Calculated properties

Calculations on the point defect Si_P (site 2 of 3) in rhombohedral Ga7 N4 P3 (space group #160) (Si doping level: 11.1%) with HSE (remark: doubtful: the cell isn't fully relaxed) yield a calculated gap between the highest occupied and lowest unoccupied levels of 0.000 eV.
Calculations on tetragonal Ag1 Al1 Mg6 (space group #139) with DFT-LDA yield a density of electronic states g(E) within roughly 0.2 eV on either side of the Fermi level of 0.361 states/eV per atom.
With GGA-PBEsol, we obtain for a (100)-oriented tetragonal Mg2 P4 Si1 Sn1 surface (space group #82) (thickness t = 14.5 Å) an E_surf of 0.9 J/m^2.
Calculations on tetragonal In3 Pt1 Y4 (space group #123) with vdW-DF3-opt2 (remark: doubtful: it includes the strain energy of another functional's geometry) yield a ΔH_f of -0.7 eV/atom.
With LDA+SOC, we obtain for rhombohedral C5 N3 Zr8 (space group #166) a density of electronic states g(E) within roughly 0.4 eV on either side of the Fermi level of 0.248 states/eV per atom.
Calculations on the (10-10) surface of Fr3OI (space group P63/mmc) (7.0 Å film) with r²SCAN yield an ionization energy of 3.2 eV.
Calculations on a (101)-oriented tetragonal Ge2 Ti2 V1 surface (space group #127) (thickness t = 7.7 Å) with rev-vdW-DF2 (remark: doubtful: it includes the strain energy of another functional's geometry) yield an E_surf of 2.2 J/m^2.
With r2SCAN+SOC, we obtain for tetragonal ordered Hf₀.₅Ti₁.₅P (space group #107) a density of electronic states g(E) within roughly 0.2 eV on either side of the Fermi level of 0.501 states/eV per atom.
Calculations on the point defect Ca_Ir in D019 MoIr₃ (1 in every 18 substituted) with GGA-PBEsol yield a density of electronic states g(E) within roughly 0.4 eV on either side of the Fermi level of 0.686 states/eV per atom.
Calculations on a (010)-oriented triclinic magnesium titanate surface (space group #2) (thickness t = 9.7 Å) with sX-LDA yield an electron affinity (EA) of 3.8 eV.
Calculations on a (010)-oriented orthorhombic Sr1 Te4 Y2 surface (space group #63) (thickness t = 14.2 Å) with PET-OMat-S (machine-learned potential) yield an E_surf of 0.8 J/m^2.
With GGA-PBEsol, we obtain for a thin (100)-oriented layer of Hf3 Si1 (thickness of about 11 Å, with substitution of the outermost Hf by Ti) an average nearest-neighbor distance of 2.679 angstrom, a thickness between the outermost atoms of 9.893 angstrom and a distance from a substituent to the closest unsubstituted atom of the slab of 2.591 angstrom.
With HSE, we obtain for the (001) surface of Ir2O2F3 (space group C2/c) (5.4 Å film) (remark: doubtful: it includes the strain energy of another functional's geometry) an E_surf of 1.8 J/m^2.
With HSE, we obtain for the point defect Ag_Al (q = 0) (site 2 of 2) in hexagonal Ag2 Al1 (space group #189) (27-site supercell) (remark: doubtful) a density of electronic states g(E) within roughly 0.4 eV on either side of the Fermi level of 0.167 states/eV per atom.
Calculations on the point defect Si_Mn in hexagonal manganese diboride (space group #191) (1 in every 8 substituted) with GGA-PBEsol (remark: not the ground state) yield a density of electronic states g(E) within roughly 0.4 eV on either side of the Fermi level of 0.428 states/eV per atom, a spin polarization near the Fermi level of -4.63 %, a net spin magnetic moment per cell of 12.42 Bohr magnetons and a largest single-site spin moment (m_max) of 2.094 Bohr magnetons.
Calculations on the point defect Ce_La in trigonal Ir1 La1 Sr1 (space group #156) (1 in every 9 substituted) with HSEsol yield a density of electronic states g(E) within roughly 0.4 eV on either side of the Fermi level of 0.479 states/eV per atom.
With r2SCAN+D3(BJ)-ATM, we obtain for orthorhombic N2 Nb3 Ta1 Zr2 (space group #74) a ΔH_f of -1.0 eV/atom.
Calculations on monoclinic C3 Y2 Zr1 (space group #12) with OFR2 yield a density of electronic states g(E) within roughly 0.4 eV on either side of the Fermi level of 0.641 states/eV per atom.
With GGA-PBEsol, we obtain for a (110)-oriented cubic Fr2 Se1 surface (space group #225) (thickness t = 8.9 Å) an E_surf of 0.2 J/m^2.
With rev-vdW-DF2, we obtain for a (110)-oriented monoclinic Mo10 Ta1 surface (space group #12) (thickness t = 12.4 Å) a density of electronic states g(E) within roughly 0.2 eV on either side of the Fermi level of 0.746 states/eV per atom.
With r2SCAN+rVV10, we obtain for the point defect Ru_Ga (q = 0) in cubic Co1 Ga2 Ru1 (space group #225) (32-site supercell) (remark: doubtful) a density of electronic states g(E) within roughly 0.4 eV on either side of the Fermi level of 0.338 states/eV per atom, a spin polarization near the Fermi level of 4.72 %, a net spin magnetic moment per cell of 3.659 Bohr magnetons and a largest single-site spin moment (m_max) of 1.712 Bohr magnetons.
With HSE, we obtain for the point defect Fe_Cu (q = 0) in triclinic Br1 Cl3 Cu1 Fe1 (space group #1) (24-site supercell) a calculated gap between the highest occupied and lowest unoccupied levels of 0.862 eV, a net spin magnetic moment per cell of 3 Bohr magnetons and a largest single-site spin moment (m_max) of 3.957 Bohr magnetons.
Calculations on N substituting for As (site 2 of 3) in In8As7Sb (space group R3) (1 in 14) with r²SCAN yield a substitution energy E_sub of 1.6 eV.
With r2SCAN+SOC, we obtain for a (101̄0)-oriented 211 MAX phase Ta₂AlC surface (thickness t = 10.6 Å) an electron work function of 4.2 eV.